Computed values

Compound & Symmetry & Theory & Shear modulus [GPa] & Young's modulus [GPa] \\
\hline
Co8Ge & I4/mmm & DFT (r2SCAN) & 85 & 223 \\